DFT results

With DFT (r2SCAN), we obtain for neutral lanthanum on the indium site in trigonal In3Rh2La3 in P31m, trigonal (supercell size: 24 atoms) an average outward breathing displacement of the defect's nearest neighbours of 0.076 Å and a largest atomic shift in the host crystal of 0.211 Å.
With r2SCAN+rVV10, we obtain for the (100) surface of orthorhombic Sc2SbSe in Pnma, orthorhombic (16.9 Å thick film) a vacuum work function of 4.3 eV.
With RPA@r2SCAN, we obtain for cubic CuZn3O4 in Pm-3m, cubic (remark: doubtful: it includes the strain energy of another functional's geometry) an energy of mixing ΔE_mix (reference states: ZnO and CuO, both in space group Fm-3m) of 13.04 meV per atom.
Calculations on monoclinic Ni5IrCoMn2 in Cm, monoclinic with TM yield a calculated band gap of 0.0 eV.
With hybrid DFT (HSE06), we obtain for a neutral molybdenum vacancy in orthorhombic MoTa3 in Immm, orthorhombic (Ta-rich case, periodic cell with 36 atoms) (remark: doubtful: it includes the strain energy of another functional's geometry) a formation energy E_f of 2.9 eV.
With DFT (r2SCAN), we obtain for a gallium-on-gold substitution (next to 2 Au and 10 Cu) in orthorhombic Cu13Au3 in Amm2, orthorhombic (site fraction 1/6) a substitution energy of -0.4 eV.
With hybrid DFT (HSE06), we obtain for a neutral lanthanum vacancy in tetragonal Ni4La2MgSb3 in P-4m2, tetragonal (supercell size: 30 atoms) a near-Fermi-level density of states (DOS, window half-width ≈ 0.4 eV) of 0.392 states/eV per atom.
Calculations on the (110) surface of Si2C in I41/amd (8.0 Å film) with non-SCC DFTB (tight binding) yield a surface energy γ of 1.8 J/m^2.
With MS0, we obtain for CrP4 in C2/c a volume per atom of 15 Å³ per atom.
Calculations on triclinic Pd4Ni4PtFeMn2 in P1, triclinic with DFT (r2SCAN) yield a calculated band gap of 0.0 eV.
Calculations on orthorhombic Fe5Sb3As in Imm2, orthorhombic with PBEsol+DMFT yield a highest long-lived on-site d-electron moment in the paramagnetic (PM) phase of 1.997 μ_B and a max. d-shell μ_inst of 2.424 μ_B.
With DFT (r2SCAN), we obtain for cubic AuIn3 in Fm-3m, cubic a calculated density of 9.518 g cm⁻³, a mean distance to the closest neighbouring atom of 3.130 Å, a unit-cell parameter a of 7.229 Å, a mean bond length at the Au site for 8-fold coordination of 3.130 Å and a mean bond length at the In site for 8-fold coordination of 3.130 Å.
Calculations on the (100) surface of tetragonal ordered In0.6Al0.4Sb in I-4m2, tetragonal (6.8 Å thick film) with DFT-LDA (remark: doubtful: it includes the strain energy of another functional's geometry) yield a surface energy γ of 0.6 J/m^2.
With TM, we obtain for monoclinic Ge2SbSe3 in P2_1/m, monoclinic a near-Fermi-level density of states (DOS, window half-width ≈ 0.4 eV) of 0.217 states/eV per atom.
With EAM (force field), we obtain for monoclinic Pd2Pt5Fe5 in C2/m, monoclinic a lowest zone-centre optic mode frequency (negative when imaginary) of 52.10 cm⁻¹.
Calculations on orthorhombic AlPdPt2 in Fmmm, orthorhombic with HISS yield a near-Fermi-level density of states (DOS, window half-width ≈ 0.4 eV) of 0.368 states/eV per atom.